Formula  Symmetry  Case  Functional  Remark  E_f [eV]
SrMg2In9  P4/mmm  neutral Sr-on-In antisite (site 3 of 4), 24-atom cell, from the pure elements  r²SCAN  -  -0.6
Ba2GaAl4Si3  P-4m2  neutral Ga antisite on the Si site (4-fold site), 40-atom simulation cell, with respect to the elemental phases  LDA  doubtful: it includes the strain energy of another functional's geometry  -0.4
CrVO4-type aluminum phosphate  -  neutral vacancy on the P sublattice, 48-atom simulation cell, with respect to the elemental phases  HSE06  doubtful: it includes the strain energy of another functional's geometry  15.5
Mg2Cd3S3Te2  Cm  neutral S vacancy (site 1 of 3), 30-atom cell, from the pure elements  r²SCAN  -  4.8
HfGeO4  Cmmm  neutral Ge vacancy, 24-atom cell, from the pure elements  r²SCAN  -  11.3
NbWSiC3  P3m1  neutral Nb antisite on the Si site, 24-atom simulation cell, with respect to the elemental phases  MACE-MPA-0 (machine-learned potential)  -  0.9
Zr2Co6B  Fm-3m  neutral vacancy on the Zr sublattice, 36-atom simulation cell, with respect to the elemental phases  PBEsol  -  5.4
YbCdGe  P31m  neutral Yb antisite on the Cd site, 27-atom simulation cell, with respect to the elemental phases  r²SCAN  doubtful: it includes the strain energy of another functional's geometry  -0.3
SnPbS2  Pmmm  neutral vacancy on the S sublattice (next to 6 Sn), 24-atom simulation cell, with respect to the elemental phases  PBEsol  -  2.1
LiZn2AlO4  I-42m  neutral Li antisite on the Al site, 40-atom simulation cell, with respect to the elemental phases  r²SCAN+D3(BJ)-ATM  -  7.8
Rh3CoAl4  P4/mmm  neutral Rh-on-Al antisite (8-fold site), 32-atom cell, from the pure elements  PET-OMat-S (machine-learned potential)  -  3.0
ordered W0.5Mo0.5Al  P4mm  neutral W antisite on the Mo site, 32-atom simulation cell, with respect to the elemental phases  PET-OMat-S (machine-learned potential)  -  0.2
Cs2RbFeF6  Fm-3m  neutral interstitial Rb, 30-atom simulation cell, with respect to the elemental phases  PBEsol  -  0.8
Ga6Se5S  P3m1  neutral interstitial Se, 36-atom simulation cell, with respect to the elemental phases  HSE06+D3(BJ)  doubtful: it includes the strain energy of another functional's geometry  1.6
Hf3ZrSb2As2  P3m1  neutral Sb antisite on the As site (next to 6 Hf), 32-atom simulation cell, with respect to the elemental phases  r²SCAN  -  1.6
Sr2IrAuIn4  Amm2  neutral In-on-Au antisite, 32-atom cell, from the pure elements  PET-OMat-S (machine-learned potential)  -  1.0